Computed values

| formula | space group | functional | ΔE_f [eV/atom] |
|---|---|---|---|
| Ba2CoRuO6 | R3m | r2SCAN | -2.05 |